Computed values

A15 V3Ir by BLYP => average DOS within approximately ±0.2 eV of the Fermi level 0.675 states/eV per atom
gamma-vanadium dihydride, -1.5% biaxial strain in the (001) plane by r2SCAN meta-GGA => average DOS within approximately ±0.2 eV of the Fermi level 0.452 states/eV per atom, mean Fermi speed 3.581 10⁵ m/s, free-carrier plasma energy averaged over all directions 5.213 eV, intraband plasma energy for polarisation parallel to the basal plane 5.100 eV, c-axis Drude plasma frequency 5.431 eV, directionally averaged resistivity–mean free path product 7.027 10⁻¹⁶ Ω m²